First-principles data

NiSi2 (space group Fm-3m), interstitial Rh by PBEsol on r2SCAN geometries (remark: not checked against measurements; it pushes an atom of Ni off its site) → dissolution energy of Rh, referenced to bulk Rh 0.03 eV
MoP (space group P6̄m2), O trapped at a vacancy of P, vacancy creation plus O insertion beside 3 Mo, H₂O dissociating to supply O and give off H₂, removed P at the pure element's chemical potential by r²SCAN (remark: not checked against measurements) → solution energy without ZPE correction 3.18 eV, zero-point-corrected energy of solution ΔE_sol 2.96 eV
Ti₃SiC₂ (space group P6₃/mmc), Ca_Si center by optB86b-vdW on r2SCAN geometries (remark: not checked against measurements) → solution energy of Ca relative to bulk Ca and bulk Si 2.66 eV
Pd₂Si (space group P6̄2m), Ge_Pd center, most favorable crystallographically distinct site, rich conditions limited only by the pure elements or spontaneous vacancies, no other intermetallics or compounds included by RPBE on r2SCAN geometries (remark: not checked against measurements) → defect formation energy of dissolved Ge, Pd-rich chemical potentials, bulk Ge reference 1.68 eV, defect formation energy of dissolved Ge, Si-rich chemical potentials, bulk Ge reference 0.69 eV
NiSi (space group Pnma), Iᵢ center, I replaces Si, displaced Si sits on a Ni site, displaced Ni goes off-lattice (lowest-energy site), 5 Ni/3 Si neighbours, I delivered from HI with H₂ evolved by r²SCAN (remark: not checked against measurements; the lowest interstitial has a host atom off its site, which may take a high barrier to reach; the small cell strains the interstitial, raising its energy) → solution energy without ZPE correction 6.97 eV, zero-point-corrected energy of solution ΔE_sol 6.99 eV
TaSi₂ (space group P6₂22), Irᵢ center by PBEsol on r2SCAN geometries (remark: not checked against measurements) → dissolution energy of Ir, referenced to bulk Ir 2.74 eV
interstitially incorporated W in amorphous GeSe, charge state +2, E_F at midgap, averaged over the lowest-energy site of each cell by HSE06 on r2SCAN geometries (remark: not checked against measurements; a learned potential made the glass; charge or spin leaves the guest in some cells; an electronic state is unsure) → formation energy with μ_W set to the energy of an isolated W atom -6.02 eV
VN (space group P-6m2), Au on N's site by r²SCAN (remark: not checked against measurements) → E_sol(Au) vs. bulk Au and N₂ 11.88 eV